First-principles data

Q: What does r2SCAN with HSE06's shift give for amorphous Si60Al40 oxynitride with 11% N (remark: a learned potential made the glass)?
A: The theoretical optical band gap (Tauc) is 5.94 eV and the refractive index at 633 nm is 1.590.

Q: What does r2SCAN+rVV10 give for a-Zr₀.₅₇Ti₀.₄₃Ox (remark: a learned potential made the glass)?
A: The density (d) is 4.955 g/cm3, the modulus of elasticity in tension is 129 GPa, the average cation CN is 6.26, the avg. bond length is 2.062 angstrom and the per-atom formation energy is -3.51 eV atom⁻¹.

Task: estimate the r2SCAN+rVV10 result for amorphous C40Si40N20 at 2.852 g/cm³ (remark: a learned potential made the glass).
Answer: modulus of elasticity in tension 270 GPa, mean coordination number 3.61, avg. bond length 1.799 angstrom, per-atom formation energy -0.104 eV atom⁻¹ and scalar pressure -2.7 GPa

Q: What does r2SCAN give for a-Al₀.₅₇Si₀.₄₃O₁.₇₁ (remark: a learned potential made the glass)?
A: The ΔE_form is -3.00 eV atom⁻¹.